First-principles data

AlN(0001) surface precovered with 3/4 ML NH2 and 1/4 ML NH3 atop Al, with 8.0 HCl per nm² then adsorbed, in-plane supercell area: 1.00 nm2 | r2SCAN+rVV10 (remark: the polar slab has an unscreened field) | mean Bader charge of lifted surface N bonded to 2 H from the added atoms, before modification -1.52 e | post-modification mean Bader charge, lifted surface N bonded to 2 added H -1.14 e
zinc-blende ZnSe, Pb substitutional on Zn, spin magnetic moments of 1 and 0 μB in charge states +1 and 0, respectively | r2SCAN meta-GGA (remark: such values missed their lab check) | Franck–Condon shift dFC in charge state +1, from the geometry of charge state 0 0.26 eV | Huang–Rhys factor S for relaxation in charge state +1 from the geometry of charge state 0 12 | effective vibrational energy ħΩ of the charge +1 state along the +1/0 configuration coordinate 19 meV | Franck–Condon shift dFC in charge state 0, from the geometry of charge state +1 0.29 eV | Huang–Rhys factor S for relaxation in charge state 0 from the geometry of charge state +1 13 | effective vibrational energy ħΩ of the charge 0 state along the +1/0 configuration coordinate 20 meV
niobium diboride in P6/mmm, Sc diffusion via vacancies, substituting for Nb, as a complex with a vacant Nb site | optB86b-vdW on r2SCAN geometries (remark: the same calculation in r2SCAN missed its lab check) | Q at fixed vacancy concentration 6.12 eV
transition state in the aqueous oxidation of the Ge-Ge bond of GeH(GeH3)(SiH3)-GeH3 (a cluster model of SiGe) by H2O2, 3 further explicit waters, etchant at 1 mol/L, one-step oxidation; at this point: 2 Ge-O bonds form, Ge-Ge breaks and O-O breaks | B3LYP-D4/C-PCM | distance between the central Ge and the leaving Ge 2.546 Å | imaginary-mode frequency νi (magnitude) 507 cm-1 | forming Ge–O bond distance 2.416 Å | angle between the forming bond and the leaving-group bond 55 degrees
amorphous In-Ga-Zn-O (In:Ga:Zn = 2:1:3), O atom (bonded to 2 Ga and 2 Zn; 3.06 Å from the defect) at interstitial H (charge -1; as H on metal; nearest metals Ga at 1.6 Å, In at 1.9 Å, Zn at 2.7 Å, Zn at 3.0 Å and Ga at 3.2 Å) | r2SCAN meta-GGA (remark: not checked against measurements; a learned potential made the glass; usually not the lowest form at this charge; without the cell's charged background, about 0.2 eV higher per unit of positive charge; with the core hole its sign may differ) | O 1s binding energy shift in the initial-state approximation, relative to the O mean in the pristine film -0.58 eV | defect-induced initial-state shift in the O 1s binding energy of the same atom -0.06 eV
Mo3Si in Pm-3n, Ag migration by the interstitial mechanism | optB86b-vdW on r2SCAN geometries (remark: not checked against measurements) | barrier to long-range 3D migration 1.13 eV | transition-state solution energy of Ag, highest saddle, vs. elemental bulk Ag 8.83 eV | relative energy of the true interstitial configuration, referenced to the most stable configuration with the atom on a host site 0.05 eV | interstitial migration energy Em along a path that never takes a substitutional site 1.25 eV
the reaction N2O* → NO* + N* on Rh(111) precovered with 1.9 (MeCp) per nm², 1.57 nm² cell | optB88-vdW//rev-vdW-DF2 (remark: the same calculation in rev-vdW-DF2 missed its lab check on clean surfaces' barriers) | Ea from the adsorbed reactant 0.42 eV | reverse activation barrier from the separately adsorbed products 2.07 eV | energy of the activated complex relative to the reactant in the gas phase -0.50 eV
amorphous indium-gallium oxide (1:5 In:Ga), O atom (neighbours Ga at 1.84 Å (which has 4 O), Ga at 1.85 Å (4 O), In at 2.19 Å (6 O)), pristine structure from quench run 8 | HSE06 ΔSCF on r2SCAN geometries (remark: not checked against measurements; a learned potential made the glass) | O 1s chemical shift in binding energy, referenced to the average of all O sites in the defect-free film -0.03 eV
intermetallic Ru2Al3 in I4/mmm, Mn diffusion via vacancies, substitutional on the Al site, paired with an Al vacancy, chemical potentials limited by the elemental phases or spontaneous vacancy formation, competing compounds neglected | RPBE on r2SCAN geometries (remark: the same calculation in r2SCAN missed its lab check; an upper bound; diffusion in real samples may be far faster) | Ea for diffusion, equilibrium cv, Ru-rich 2.55 eV | Ea for diffusion, equilibrium cv, Al-rich 3.67 eV
cubic indium phosphide in F-43m, vacancy–S complex (Va_In–S_P), charge 0, spin 1, about Cs symmetry, nucleus: S with 3 In at 2.54 to 2.55 Å, part of the defect, 4.33 Å from the atom with the most spin | PBEsol on HSE06 geometries (remark: the ground state is unsure) | ³³S quadrupolar coupling constant CQ 15.6 MHz | ∫(ρ↑ − ρ↓) dV over the atom's Voronoi cell 0.014 electrons
bare Al(111), band of the C-H stretch of CH bonded to Al and two C (mixed with the C-H stretch of CH bonded to two C; one mode per cell) at the reacting site after the step RuCp2 → Ru(C5H5)* + C5H5*, 1.1 nm² cell | rev-vdW-DF2 (remark: such values missed their lab check in r2SCAN+rVV10; the product may have lower forms) | harmonic frequency 3080 cm-1
the transition state for diffusion of Cl into the Ni-terminated δ-Ni2Si(100) surface, axes b < a < c, 1.9 Cl atoms/nm², between its most stable site on the surface and that 2.15 to 4.3 Å deep | rev-vdW-DF2 (remark: a whole plane shifted sideways, so it may depend on the slab's size; the saddle leads to a state with a displaced host atom) | Cl vib. freq. (fixed host, lower of 2 modes ⊥ to path) 183 cm-1 | Cl vibrational frequency (higher of two transverse modes, frozen lattice) 293 cm-1